compound & system & method & remark & result \\
\hline
amorphous indium gallium zinc oxide with an atomic ratio of In:Ga:Zn = 2:1:3 & O atom (bonded to 2 In and 1 Ga; 1.56 Å from the defect) at interstitial H (charge -1; as a hydroxyl; nearest metals Zn at 2.3 Å, In at 2.5 Å, Zn at 2.6 Å, In at 2.8 Å and In at 2.8 Å) & r2SCAN meta-GGA & such values missed their lab check; a learned potential made the glass; it may ionize in a larger cell; metals trap two of the electrons, and in HSE06 such forms are almost never as stable as charge +1 & ¹⁷O quadrupolar coupling constant C_Q 2.38 MHz; electric field gradient asymmetry parameter 0.45 \\
amorphous indium gallium zinc oxide with an atomic ratio of In:Ga:Zn = 1:2:1 & O atom (bonded to 2 Ga and 1 Zn; 2.93 Å from the defect) at an O vacancy (charge +2; the missing O was bonded to 2 Ga and 1 Zn; nearest metals Zn at 2.1 Å, Ga at 2.3 Å, Ga at 2.9 Å, Ga at 3.0 Å and Zn at 3.7 Å) & LAK on r2SCAN geometries & such values missed their lab check; a learned potential made the glass & ¹⁷O quadrupolar coupling constant C_Q 4.88 MHz \\
amorphous InGaZnO4 of low density (5.24 g/cm³) & O atom (bonded to 1 In and 2 Ga; 3.98 Å from the defect) at interstitial H (charge +1; as a hydroxyl; nearest metals Ga at 2.4 Å, In at 2.6 Å, Zn at 2.7 Å, Ga at 2.9 Å and Zn at 3.4 Å) & LAK on r2SCAN geometries & such values missed their lab check; a learned potential made the glass & ¹⁷O quadrupolar coupling constant C_Q 3.85 MHz \\
amorphous indium gallium zinc oxide with an atomic ratio of In:Ga:Zn = 3:2:1 & O atom (bonded to 2 In and 1 Ga at 1.83 to 2.14 Å), defect-free, quenched sample 7 & r2SCAN with semicore states & such values missed their lab check; a learned potential made the glass & ¹⁷O quadrupolar coupling constant C_Q 5.35 MHz \\
amorphous In-Ga-O with In:Ga = 3:1 & O atom (bonded to 4 In at 2.09 to 2.26 Å), defect-free, quenched sample 8 & LAK on r2SCAN geometries & such values missed their lab check; a learned potential made the glass & ¹⁷O quadrupolar coupling constant C_Q 2.67 MHz \\
amorphous Ga-Zn-O with Ga:Zn = 5:1 & O atom (bonded to 3 Ga; 2.89 Å from the defect) at an O vacancy (charge +2; the missing O was bonded to 2 Ga and 1 Zn; nearest metals Ga at 2.0 Å, Ga at 2.1 Å, Zn at 2.5 Å, Ga at 3.6 Å and Zn at 3.7 Å) & HSE06 on r2SCAN geometries & such values missed their lab check; a learned potential made the glass & ¹⁷O quadrupolar coupling constant C_Q 5.61 MHz \\
amorphous Ga-Zn oxide (Ga:Zn = 1:5) & O atom (bonded to 4 Zn; 4.00 Å from the defect) at interstitial H (charge +1; as a hydroxyl; nearest metals Zn at 2.4 Å, Zn at 2.6 Å, Zn at 3.1 Å, Ga at 3.1 Å and Zn at 3.1 Å) & LAK on r2SCAN geometries & such values missed their lab check; a learned potential made the glass & ¹⁷O quadrupolar coupling constant C_Q 1.95 MHz \\
amorphous In-Ga-Zn oxide (In:Ga:Zn = 3:1:1) & O atom (bonded to 2 In and 2 Zn; to 1 In and 2 Zn without the defect; 3.27 Å from the defect) at an O vacancy (charge 0; the missing O was bonded to 2 In and 2 Zn; nearest metals Zn at 1.5 Å, In at 1.9 Å, In at 2.3 Å, Zn at 2.3 Å and Zn at 3.5 Å) & LAK on r2SCAN geometries & such values missed their lab check; a learned potential made the glass; it may ionize in a larger cell & ¹⁷O quadrupolar coupling constant C_Q 3.41 MHz \\
amorphous In-Ga oxide (In:Ga = 1:5) & O atom (bonded to 3 Ga at 1.81 to 1.99 Å), defect-free, quenched sample 4 & r2SCAN with semicore states & such values missed their lab check; a learned potential made the glass; the sign means little, as η is near 1 & ¹⁷O quadrupolar coupling constant C_Q 5.50 MHz \\
am-Ga$_2$O$_3$ & O atom (bonded to 3 Ga; 2.58 Å from the defect) at interstitial H (charge -1; as H on metal; nearest metals Ga at 1.6 Å, Ga at 1.8 Å, Ga at 2.8 Å, Ga at 2.9 Å and Ga at 3.0 Å) & HSE06 on r2SCAN geometries & such values missed their lab check; a learned potential made the glass; usually not the lowest form at this charge & ¹⁷O quadrupolar coupling constant C_Q 6.53 MHz \\
amorphous In-Ga-O with In:Ga = 2:1 & O atom (bonded to 3 In and 1 Ga at 1.92 to 2.30 Å), defect-free, quenched sample 7 & r2SCAN with semicore states & such values missed their lab check; a learned potential made the glass & ¹⁷O quadrupolar coupling constant C_Q 3.21 MHz \\
amorphous indium gallium zinc oxide with an atomic ratio of In:Ga:Zn = 5:1:3 & O atom (bonded to 2 In and 1 Ga at 1.81 to 2.20 Å), defect-free, quenched sample 5 & LAK on r2SCAN geometries & such values missed their lab check; a learned potential made the glass & ¹⁷O quadrupolar coupling constant C_Q 5.01 MHz \\
amorphous In-Ga-O with In:Ga = 1:2 & O atom (neighbours In at 2.10 Å (which has 5 O), In at 2.15 Å (5 O), In at 2.16 Å (6 O); 2.56 Å from the defect) at interstitial H (charge -1; as H on metal; nearest metals In at 1.8 Å, Ga at 2.3 Å, Ga at 2.5 Å, In at 3.0 Å and In at 3.1 Å) & LAK on r2SCAN geometries & such values missed their lab check; a learned potential made the glass; usually not the lowest form at this charge & ¹⁷O quadrupolar coupling constant C_Q 5.01 MHz; electric field gradient asymmetry parameter 0.44 \\
amorphous indium gallium zinc oxide with an atomic ratio of In:Ga:Zn = 1:3:2 & O atom (bonded to 1 Ga and 3 Zn at 1.81 to 2.17 Å), defect-free, quenched sample 8 & r2SCAN with semicore states & such values missed their lab check; a learned potential made the glass & ¹⁷O quadrupolar coupling constant C_Q 3.67 MHz \\
amorphous Ga-Zn-O with Ga:Zn = 1:2 & O atom (bonded to 1 Ga and 3 Zn; 2.21 Å from the defect) at interstitial H (charge -1; as a hydroxyl; nearest metals Ga at 2.4 Å, Ga at 2.6 Å, Zn at 2.6 Å, Zn at 2.8 Å and Zn at 3.0 Å) & r2SCAN meta-GGA & such values missed their lab check; a learned potential made the glass; metals trap two of the electrons, and in HSE06 such forms are almost never as stable as charge +1 & ¹⁷O quadrupolar coupling constant C_Q -2.55 MHz; electric field gradient asymmetry parameter 0.76 \\
amorphous Ga-Zn-O with Ga:Zn = 1:1 & O atom (bonded to 1 Ga and 2 Zn at 1.86 to 2.04 Å), defect-free, quenched sample 4 & r2SCAN with semicore states & such values missed their lab check; a learned potential made the glass & ¹⁷O quadrupolar coupling constant C_Q 4.30 MHz \\